DFT results

WC run on monoclinic ordered Sc3Sn0.5Ge0.5S2 in C2/m (remark: doubtful: it includes the strain energy of another functional's geometry) finished: excess enthalpy over a mechanical mixture of P-3m1 Sc3GeS2 and P-3m1 Sc3SnS2 = 37.53 meV per atom